First-principles data

Q: What does r²SCAN+U give for Sr3CaV4O12 [Cm]?
A: The electrons per atom (filled shells, V 3d) is 3.0, the band centre from the valence band top (filled shells, V 3d) is -3.98 eV, the electrons per atom (filled shells, O 2p) is 5.1 and the band centre from the valence band top (filled shells, O 2p) is -3.89 eV.

Task: estimate the r2SCAN result for Rb2Al2P2O [C2/m].
Answer: electrons per atom (filled shells, Rb 4p) 6.0, band centre from the valence band top (filled shells, Rb 4p) -11.23 eV, electrons per atom (filled shells, Al 3p) 1.5, band centre from the valence band top (filled shells, Al 3p) -4.75 eV, electrons per atom (filled shells, P 3p) 4.3 and band centre from the valence band top (filled shells, P 3p) -1.57 eV